Computed values

Nb5Rh in C2/m was studied in r²SCAN, from the optical spectrum, where its conduction-electron plasma energy equals 4.99 eV.